indium gallium aluminum nitride (InGaAlN<sub>3</sub>) (space group Cm, #8), Cm ordering, 57% unlike pairs by LDA (remark: doubtful: it includes the strain energy of another functional's geometry) -> configurational energy relative to the ordered Cm structure containing 71% unlike pairs 1.717 meV per atom